{"compound": "(100)-oriented Br2 Cl2 Mg1 Rb2 surface", "space_group": "No. 139", "system": "slab thickness = 5.0 Å", "method": "DFT (PBEsol)", "electron affinity [eV]": 1.89}
{"compound": "Al1 In2 Se3", "space_group": "No. 1", "system": "nanosheet, 2-layer stack", "method": "vdW-DF-C09", "electron affinity [eV]": 4.07}
{"compound": "Pt2 S1 Se3", "space_group": "No. 8", "system": "nanosheet, 1 ML", "method": "BEEF-vdW", "remark": "doubtful", "electron affinity [eV]": 4.83}
{"compound": "(010)-oriented Ag2 Hg1 S3 Si1 Te1 surface", "space_group": "No. 8", "system": "slab thickness = 11.9 Å", "method": "r2SCAN meta-GGA", "electron affinity [eV]": 4.63}
{"compound": "Se1 Te3 W2", "space_group": "No. 26", "system": "nanosheet, 1 ML", "method": "DFT-LDA", "remark": "doubtful", "electron affinity [eV]": 3.61}
{"compound": "(100)-oriented As1 P1 Sr2 Zn1 surface", "space_group": "No. 11", "system": "slab thickness = 21.1 Å", "method": "SOGGA", "electron affinity [eV]": 2.54}
{"compound": "Br3 Ca1 Tl1", "system": "nanosheet", "method": "HISS", "electron affinity [eV]": 2.37}
{"compound": "(001)-oriented As2 Co2 Cu1 O8 surface", "space_group": "No. 2", "system": "slab thickness = 18.7 Å", "method": "r2SCAN+rVV10", "electron affinity [eV]": 6.22}
{"compound": "Na2TlPO4", "space_group": "I-42m", "system": "(100) surface, 5.6 Å film", "method": "HSE06 hybrid DFT", "electron affinity [eV]": 1.95}
{"compound": "Pt1 S6 Sn2", "space_group": "No. 148", "system": "nanosheet, 2-layer stack", "method": "rev-vdW-DF2", "electron affinity [eV]": 4.97}
{"compound": "Mo1 Pt1 S6 Sn1", "space_group": "No. 149", "system": "nanosheet, 2-layer stack", "method": "DFT-LDA", "electron affinity [eV]": 5.68}
{"compound": "(110)-oriented F6 Fr2 Rh1 Tl1 surface", "space_group": "No. 225", "system": "slab thickness = 6.5 Å", "method": "TM", "electron affinity [eV]": 2.27}
{"compound": "N2 Sr1 Ti1", "system": "thin film exposing the (100) face, around 10 angstroms thick, outermost titanium swapped out for germanium", "method": "r2SCAN meta-GGA", "electron affinity [eV]": 2.95}
{"compound": "(110)-oriented O1 S1 Y1 surface", "space_group": "No. 64", "system": "slab thickness = 7.7 Å", "method": "r2SCAN meta-GGA", "electron affinity [eV]": 2.35}
{"compound": "(0001)-oriented hexagonal LaH3O3 surface", "system": "slab thickness = 3.8 Å", "method": "BLYP", "electron affinity [eV]": 0.87}
{"compound": "(110)-oriented Cu2 Ge1 Hg1 Se2 Te2 surface", "space_group": "No. 42", "system": "slab thickness = 8.9 Å", "method": "DFT (PBEsol)", "electron affinity [eV]": 4.74}